Formula  System  Functional  Remark  Net Mo growth per cycle (400 °C) [atoms/nm²]
thermal ALD of Mo on Mo(110) using Mo(CO)₆ and H₂O₂  doses: 10 Pa for 2 s then 100 Pa for 10 s, with 5 s purges  a mean-field microkinetic model on r2SCAN+rVV10//rev-vdW-DF2 (worse than guessing on published processes)  this model missed its lab check; the model has no sink for the precursor's carbon, so any that stays limits growth; saturation is unsure, as dense layers rebuild the surface; unlimited, CVD-like growth from an endless supply of gas, with solid C favoured  100000